DFT results

amorphous In-Ga-Zn oxide (In:Ga:Zn = 2:1:1), O atom (of a hydroxyl; neighbours Ga at 1.92 Å (which has 5 O), Zn at 2.03 Å (5 O), In at 2.35 Å (4 O); H at 0.975 Å; 0.98 Å from the defect) at interstitial H (charge -1; as a hydroxyl; nearest metals Ga at 2.4 Å, Zn at 2.6 Å, Ga at 2.6 Å, Ga at 2.6 Å and In at 2.9 Å)
functional: LAK ΔSCF on r2SCAN geometries
remark: a learned potential made the glass; the structure isn't a minimum in HSE06; metals trap two of the electrons, and in HSE06 such forms are almost never as stable as charge +1; includes a lasting rearrangement of the glass; without the cell's charged background, about 0.2 eV higher per unit of positive charge
O 1s binding energy relative to the average for oxygen in the defect-free film: 2.59 eV

amorphous Al2O3 on amorphous In3GaZn2O8, O atom (bonded to 1 Zn at 1.89 Å and 2 In at 2.02 to 2.03 Å; 7.1 Å into the amorphous In3GaZn2O8 from the interface) in a stack
functional: PBEsol ΔSCF on HSE06 geometries
remark: atoms' shifts narrowly missed their lab check; one small model of the interface
O 1s binding energy shift relative to the average inside the amorphous In3GaZn2O8: -0.97 eV
O 1s binding-energy shift in the initial-state approximation, referenced to the mean line inside the amorphous In3GaZn2O8 layer: -1.11 eV
electronic relaxation contribution to the O 1s BE shift from the average over interior oxygen atoms of the amorphous In3GaZn2O8: 0.14 eV

AlN(10-10), with one OH on each top Al and one H on each top N, O atom (in ClMoO2; bonded to Mo; one of 2 alike) of the adsorbed product of the step O-H* + MoO2Cl2 → O-MoO2Cl* + HCl, coverage 1.08 per nm²
functional: r2SCAN ΔSCF on r2SCAN+rVV10 geometries
remark: not checked against measurements; the surface is metastable, as it has a lower form; the product may have lower forms
O 1s CLS vs. Mo-bonded O in gas-phase MoO2Cl2: -2.69 eV
initial-state part of BE(O 1s) − BE(1s of Mo-bonded O in MoO2Cl2 gas): -1.53 eV
O 1s final-state shift (screening part only) vs. Mo-bonded O in MoO2Cl2(g): -1.16 eV

amorphous SiO2 with an orthorhombic Hf0.5Zr0.5O2(100) overlayer, O atom (bonded to 2 Zr at 2.03 to 2.10 Å and 1 Hf at 2.15 Å; 5.8 Å into the orthorhombic Hf0.5Zr0.5O2 from the interface) in a stack
functional: PBEsol ΔSCF on HSE06 geometries
remark: atoms' shifts narrowly missed their lab check; one small model of the interface; the alloy is an ordered stand-in
O 1s core-electron binding-energy shift ΔEb against the site-averaged value inside orthorhombic Hf0.5Zr0.5O2: -0.10 eV
initial-state part of the O 1s shift (relative to the mean line inside the orthorhombic Hf0.5Zr0.5O2): -0.08 eV
final-state (screening) part of the O 1s shift (relative to the mean line inside the orthorhombic Hf0.5Zr0.5O2): -0.02 eV

beta-gallium(III) oxide (C2/m), beryllium substituting for gallium, charge -1, on the Ga site with 4 O at 1.84 to 1.87 Å, atom: O with 1 Be at 1.68 Å and 2 Ga at 1.92 Å, 1.7 Å from the defect
functional: r2SCAN ΔSCF
remark: such values missed their lab check
ΔEB(O 1s) relative to the same site in the perfect lattice: -0.94 eV
O 1s core-level shift with respect to the site-averaged pristine bulk value: -1.17 eV
initial-state component of the oxygen 1s XPS chemical shift, referenced to the same crystallographic site in the defect-free host: -1.05 eV
final-state relaxation contribution to the O 1s BE shift from the perfect-lattice value at the same site: 0.11 eV

monoclinic HfO2(001) slab supported on non-crystalline SiO2, O atom (bonded to 2 Hf at 1.92 to 1.95 Å with an angle of 159°; 2.7 Å from the defect's centre; 0.7 Å into the monoclinic HfO2 from the interface) at an O vacancy with added 2 H (charge 0; 1.2 Å into the monoclinic HfO2 from the interface) in a stack
functional: PBEsol ΔSCF on HSE06 geometries
remark: atoms' shifts narrowly missed their lab check; one small model of the interface
O 1s CLS vs. the same atom with the defect absent: 0.18 eV
initial-state part of the defect-induced O 1s BE shift (same atom, with vs. without the defect): 0.24 eV
core-hole screening contribution to the O 1s shift with respect to the same atom in the absence of the defect: -0.06 eV

amorphous indium gallium zinc oxide with an atomic ratio of In:Ga:Zn = 4:1:1, O atom (of a hydroxyl; neighbours Zn at 2.10 Å (which has 4 O), In at 2.17 Å (5 O), In at 2.27 Å (5 O); H at 1.012 Å; 1.01 Å from the defect) at an O vacancy holding two H (charge +2; as one H on metal and a hydroxyl; the missing O was bonded to 3 In and 1 Zn; nearest metals Zn at 1.9 Å, In at 2.1 Å, In at 2.2 Å, In at 2.4 Å and In at 3.6 Å)
functional: r2SCAN ΔSCF
remark: a learned potential made the glass; without the cell's charged background, about 0.2 eV higher per unit of positive charge
O 1s binding energy relative to the average for oxygen in the defect-free film: 1.28 eV

amorphous In-Ga oxide (In:Ga = 1:2), O atom (of a hydroxyl; neighbours Ga at 1.89 Å (which has 5 O), In at 2.22 Å (6 O); H at 0.995 Å; 0.99 Å from the defect) at interstitial H (charge +1; as a hydroxyl; nearest metals Ga at 2.4 Å, Ga at 2.5 Å, In at 2.6 Å, In at 2.9 Å and In at 3.1 Å)
functional: HSE06 ΔSCF on r2SCAN geometries
remark: a learned potential made the glass; without the cell's charged background, about 0.2 eV higher per unit of positive charge
O 1s binding energy relative to the average for oxygen in the defect-free film: 0.60 eV

amorphous indium-zinc oxide (2:1 In:Zn), O atom (neighbours Zn at 2.04 Å (which has 5 O), In at 2.08 Å (5 O), In at 2.14 Å (6 O), Zn at 2.22 Å (5 O)), no defects, quench #1
functional: LAK ΔSCF on r2SCAN geometries
remark: not checked against measurements; a learned potential made the glass
O 1s binding energy relative to the average for oxygen in the defect-free film: -0.51 eV

SiO2/Si(001) system with nitrogen incorporation, O atom (bonded to 2 Si at 1.61 to 1.64 Å with an angle of 149°; 2.0 Å from the defect's centre; 0.3 Å into the amorphous SiO2 from the interface) at a regular Si-Si bond with added 2 H (charge 0; 1.3 Å into the Si from the interface) in a stack
functional: r2SCAN ΔSCF on HSE06 geometries
remark: atoms' shifts narrowly missed their lab check; one small model of the interface
O 1s chemical shift from the average binding energy in the bulk-like region of the amorphous SiO2 in the absence of the defect: -0.62 eV

monoclinic HfO2(010) between W(110) electrodes, O atom (bonded to 3 W at 2.05 to 2.19 Å and 1 Hf at 2.06 Å; 1.3 Å outside the electrode's outer plane) in a stack
functional: LAK ΔSCF on r2SCAN geometries
remark: atoms' shifts narrowly missed their lab check; one small model of the interface; the shift's zero is unsure by a few tenths of an eV
O 1s binding energy shift relative to the average in monoclinic HfO2(010) at 3 to 5.5 Å from the metal: 0.26 eV

low-density non-crystalline InGaZnO4 (mass density 4.75 g/cm³), random atom, without defects
functional: HSE06 ΔSCF on r2SCAN geometries
remark: not checked against measurements; a learned potential made the glass
O 1s core-level shift (CLS) averaged over the 4 sites with 1 In, 1 Ga and 2 Zn as bonded neighbours, referenced to the mean O binding energy in the defect-free film: 0.16 eV
O 1s core-level shift (CLS) from the mean O 1s binding energy of the defect-free film, averaged over the 4 sites with 1 In and 2 Zn nearest neighbours: -0.45 eV
avg. ΔBE(Zn 2p) (16 sites, vs. mean Zn BE of the defect-free film): 0.00 eV
Zn 2p core-level shift (CLS) from the mean Zn 2p BE of the defect-free film, minimum across 16 sites: -0.65 eV
maximum ΔEB(Zn 2p) over 16 sites, referenced to the mean for Zn in the defect-free film: 0.78 eV
dispersion (1 s.d.) of zinc 2p core-level shifts among 16 sites: 0.44 eV